Simulation summary

| crystal | space group | system | theory | result |
|---|---|---|---|---|
| GaAlBP3 | Cm | neutral Ga vacancy (site 2 of 2), 36-atom cell, from the pure elements | PET-MAD-S 1.6 (machine-learned potential) | formation energy 4.39 eV |
| ordered PbSn2S1.5Se1.5 | P3m1 | - | SOGGA | calculated gap between filled and empty levels 0.000 eV |